First-principles data

compound & space group & system & functional & remark & result \\
\hline
Co3FeMnNi3 & Cccm & -2% biaxial strain in the (001) plane & r2SCAN meta-GGA & - & near-Fermi-level density of states (DOS, window half-width ≈ 0.4 eV) 0.628 states/eV per atom; spin polarization around the Fermi energy -52.81 %; maximum local spin moment 3.495 μB; ΔE vs. the undeformed cell 6.514 meV per atom; average in-plane stress (tensile positive) -5.138 GPa \\
Mo3NbSe5Te3 & P3m1 & - & rVV10 & - & near-Fermi-level density of states (DOS, window half-width ≈ 0.4 eV) 0.261 states/eV per atom; spin polarization around the Fermi energy -4.55 %; maximum local spin moment 0.344 μB \\
Al3Hf2Ru & P63/mmc & +2.4% uniaxial strain along [11-20] & GGA-PBEsol & - & near-Fermi-level density of states (DOS, window half-width ≈ 0.4 eV) 0.766 states/eV per atom; ΔE vs. the undeformed cell 5.623 meV per atom; uniaxial stress (tension positive) 4.566 GPa \\
Hf2Te & C2/m & - & r2SCAN meta-GGA & - & near-Fermi-level density of states (DOS, window half-width ≈ 0.4 eV) 0.667 states/eV per atom \\
Al3HfNiPt2Zr2 & Cm & - & HSE12s & - & near-Fermi-level density of states (DOS, window half-width ≈ 0.4 eV) 0.339 states/eV per atom \\
Ag2HgS2Se2Sn & P1 & P1 order with 50% unlike pairs & GGA-PBEsol & - & near-Fermi-level density of states (DOS, window half-width ≈ 0.4 eV) 0.198 states/eV per atom; E − E(C2 ordering) 41.80 meV per atom \\
C12Zr & Fm-3m & - & r2SCAN+rVV10+SOC & - & near-Fermi-level density of states (DOS, window half-width ≈ 0.4 eV) 0.438 states/eV per atom \\
NbSn3S5Se3 & Cm & at 1 GPa & r2SCAN meta-GGA & - & near-Fermi-level density of states (DOS, window half-width ≈ 0.4 eV) 0.299 states/eV per atom \\
FeMnTi2 & P4/mmm & P4/mmm order with 67% unlike pairs & GGA-PBEsol & - & near-Fermi-level density of states (DOS, window half-width ≈ 0.4 eV) 0.842 states/eV per atom; spin polarization around the Fermi energy -21.66 %; maximum local spin moment 0.466 μB; MCA energy (positive for easy-axis anisotropy) 0.003 meV per atom; MAE per unit volume (positive for easy-axis anisotropy) 0.035 MJ/m³; orbital contribution to the magnetic moment of the most magnetic element 0.011 μB \\
Co3Fe3Ni5Pd & Pmm2 & at 16 GPa & DFT-LDA & - & near-Fermi-level density of states (DOS, window half-width ≈ 0.4 eV) 1.025 states/eV per atom; spin polarization around the Fermi energy -26.36 %; maximum local spin moment 2.633 μB \\
CoCu11 & C2/m & - & HSE06 hybrid DFT & - & near-Fermi-level density of states (DOS, window half-width ≈ 0.4 eV) 0.228 states/eV per atom; spin polarization around the Fermi energy -4.97 %; maximum local spin moment 1.998 μB \\
CrN6Ti5 & C2/m & - & GGA-PBEsol & not the ground state & near-Fermi-level density of states (DOS, window half-width ≈ 0.4 eV) 0.499 states/eV per atom; spin polarization around the Fermi energy 14.41 %; maximum local spin moment 1.750 μB \\
Pd3TaTeSe7 & Pm & +2.4% uniaxial strain along [001], other dimensions held & mBEEF & - & near-Fermi-level density of states (DOS, window half-width ≈ 0.4 eV) 0.357 states/eV per atom \\
TaCoTe2 & P21/c & - & rev-vdW-DF2 & - & near-Fermi-level density of states (DOS, window half-width ≈ 0.4 eV) 0.753 states/eV per atom \\
Ag2CuInS4 & C2 & - & r2SCAN meta-GGA & - & near-Fermi-level density of states (DOS, window half-width ≈ 0.4 eV) 0.635 states/eV per atom \\
Ag2BeSnTe4 & P1 & - & r2SCAN-L & - & near-Fermi-level density of states (DOS, window half-width ≈ 0.4 eV) 0.210 states/eV per atom \\